First-principles data

Q: What does DFT (PBE) give for Al$_8$EuSr (Cmmm) (-3% (001) biaxial strain)?
A: The longest Eu–X distance (X = first-shell neighbor) is 3.491 angstrom and the perpendicular strain ε$_⊥$ along the (001) normal is 2.690 %.